[ωB97M-V//r2SCAN+rVV10] AlMe3 adsorbed on α-cristobalite SiO2(101) with 4.9 NH2 per nm², intact molecule, surface coverage 0.61 nm^-2 (remark: not checked against measurements; counts from the monomer, though the vapour can be largely dimers; the surface is metastable, as it has a lower form): adsorption energy (negative if bound) = -1.49 eV
[RPBE//rev-vdW-DF2] CH3NCH2 on Mo(111) (remark: the same calculation in rev-vdW-DF2 missed its lab check): adsorption energy (negative if bound) = -1.31 eV, formation energy (against CH4(g), NH3(g) and H2(g)) = 2.01 eV
[rev-vdW-DF2//r2SCAN+rVV10] Al(OEt)3 adsorbed on hydroxylated α-Al2O3(0001), with 15.3 bridging OH per nm², intact molecule, surface coverage 0.73 nm^-2 (remark: not checked against measurements; counts from the monomer, though the vapour can be largely dimers): adsorption energy (negative if bound) = -2.62 eV
[ωB97M-V//r2SCAN+rVV10] HF on the 2×1 reconstructed Si(100) surface terminated by one F per dimer atom, intact molecule, surface coverage 0.85 nm^-2 (remark: not checked against measurements): adsorption energy (negative if bound) = -0.41 eV
[ωB97M-V//r2SCAN+rVV10] Hf(NMe2)4 adsorbed on aminated monoclinic HfO2(001), with 3.8 bridging NH2 and 3.8 bridging OH per nm², intact molecule, surface coverage 0.95 nm^-2 (remark: not checked against measurements; the surface is metastable, as it has a lower form; at best metastable, as a reacted form is lower in r2SCAN+rVV10): adsorption energy (negative if bound) = -1.86 eV
[r2SCAN+rVV10] HCHO on an otherwise clean Ru(0001) surface, intact molecule, surface coverage 0.99 nm^-2 (remark: this method missed its lab check): adsorption energy (negative if bound) = -1.59 eV